r²SCAN gives P1 Rh3 Sc1 in I4mm a volume of 15.5 Å³ per atom.
r²SCAN predicts that Al1 Li1 Mg1 Se3 in P2_1 has a volume of 24.3 Å³ per atom.